formula	space group	case	theory	remark	result
Cd3HgS2Te2	Pm	-	HSE06	-	calculated minimum direct band gap 0.620 eV
CdSn3S3Se	R3m	-	HSE06	-	calculated minimum direct band gap 0.396 eV
C12H24N2S2	P-1	under an applied pressure of 4.5 GPa	evGW0@r²SCAN	-	calculated minimum direct band gap 4.375 eV
CaMgPF	P4/nmm	-	LDA	-	calculated minimum direct band gap 1.502 eV
WMoS3Te	-	ultrathin sheet	WC	-	calculated minimum direct band gap 1.403 eV
Ti4Co3IrBi4	P-43m	-	evGW0@r²SCAN	-	calculated minimum direct band gap 1.318 eV; median energy of optical transitions 3.464 eV
Sc4SSeTe4	Cm	-	GW (G0W0 from r²SCAN)	-	calculated minimum direct band gap 1.619 eV
C10H10Cl4N2Pt	C2/m	-	r²SCAN+D3(BJ)	-	calculated minimum direct band gap 0.989 eV
BNH2	P43212	-	LDA	-	calculated minimum direct band gap 5.130 eV
Cs2InBiBr6	Fm-3m	+2% (001) biaxial strain, out-of-plane dimension fixed	GW (G0W0 from r²SCAN)	-	calculated minimum direct band gap 2.222 eV
Hf4N2O5	I4cm	-	r2SCAN	doubtful: two programs disagree under PBEsol	calculated minimum direct band gap 3.334 eV
C10H4Bi2S2	P21/c	+2% (001) biaxial strain, out-of-plane dimension fixed	HSE06+D3(BJ)	doubtful	calculated minimum direct band gap 0.752 eV